DFT results

tetragonal Pb2TiSnO6 (#99)
functional: Meep, on r2SCAN with the gap of HSE06
efficiency η of a metalens zone (λ = 633 nm): 52 %